Simulation summary

added Li atom in a-SnO2, q = +1, midgap Fermi level, mean over the most stable site in each supercell by HSE06 on r²SCAN geometries (remark: not checked against measurements; a learned potential made the glass) => solution energy relative to a free Li atom -6.21 eV
titanium disilicide (TiSi2) in Fddd, Pd dopant on a Si site (Pd_Si) by PBEsol on r²SCAN geometries (remark: not checked against measurements) => heat of solution of palladium (references: bulk Pd and bulk Si) 1.30 eV
added Ru atom in a-TiO2, q = +3, midgap Fermi level, mean over the most stable site in each supercell by HSE06 on r²SCAN geometries (remark: not checked against measurements; a learned potential made the glass) => solution energy relative to a free Ru atom -6.44 eV
an extra Ru atom in organosilicate glass (SiCOH) with two methyl groups to three Si, charge +1, Fermi level at mid-gap, mean over cells' lowest sites by DD-PBE0 on r²SCAN geometries (remark: not checked against measurements; the glass is a bond-switching model) => solution energy relative to a free Ru atom -1.62 eV
tungsten (W) in Pm-3n, O at an interstitial site (O_i), lowest-energy site, O coordinated by 5 W, relative to gas-phase O2 by PBEsol on rescaled r²SCAN geometries (remark: the same calculation in r2SCAN missed its lab check on heats of solution) => heat of solution without zero-point correction -0.60 eV, solution energy with zero-point vibrational energy (ZPVE) evaluated at the r2SCAN level -0.54 eV
a-Al3O3N, one H2O molecule, site of lowest insertion energy in one supercell, nearest atom of the unperturbed glass 2 Å from its center, tightest contact H–O 1.42 Å by r²SCAN on r²SCAN+rVV10 geometries (remark: not checked against measurements; a learned potential made the glass; bonds of the glass change; for the intact gas, which may also react with the glass) => gas insertion energy E_ins (w.r.t. the free gas, negative for binding) -0.21 eV
niobium(IV) carbide (NbC) in Fm-3m, Al dopant on a Nb site (Al_Nb) by optB86b-vdW on r²SCAN geometries (remark: not checked against measurements) => heat of solution of aluminum (references: bulk Al and bulk Nb) 1.87 eV
added Co atom in a-Al2O3, q = -1, midgap Fermi level, mean over the most stable site in each supercell by r²SCAN+rVV10 on r²SCAN geometries (remark: not checked against measurements; a learned potential made the glass; the glass settled further in some cells) => solution energy relative to bulk Co 4.26 eV, solution energy relative to a free Co atom -0.63 eV
low-density a-SiO2, one N2 molecule, site of lowest insertion energy in one supercell, nearest atom of the unperturbed glass 3.19 Å from its center, tightest contact N–O 3.18 Å by r²SCAN on r²SCAN+rVV10 geometries (remark: not checked against measurements; the glass is a bond-switching model) => gas insertion energy E_ins (w.r.t. the free gas, negative for binding) -0.06 eV
an extra Rh atom in hydrogenated amorphous silicon nitride (SiN:H) with 20% H, charge +2, Fermi level at mid-gap, mean over cells' lowest sites by PBEsol on r²SCAN geometries (remark: not checked against measurements; the glass is a bond-switching model; the glass settled further in some cells; the guest binds to a flaw of the glass in some cells) => solution energy relative to bulk Rh 3.61 eV, solution energy relative to a free Rh atom -3.06 eV
an extra Cu atom in organosilicate glass (SiCOH) with one methyl group to each Si, charge +1, Fermi level at mid-gap, mean over cells' lowest sites by r²SCAN+rVV10 on r²SCAN geometries (remark: not checked against measurements; the glass is a bond-switching model) => solution energy relative to bulk Cu 2.30 eV, solution energy relative to a free Cu atom -1.84 eV
titanium trialuminide (TiAl3) in I4/mmm, Pd dopant on a Ti site (Pd_Ti), Δμi ≤ 0 and vacancy E_f ≥ 0 as the only bounds on the rich limits, no limits from other compounds by PBEsol on r²SCAN geometries (remark: not checked against measurements) => solution energy of Pd under Ti-rich conditions, relative to bulk Pd 0.31 eV, solution energy of Pd under Al-rich conditions, relative to bulk Pd -1.31 eV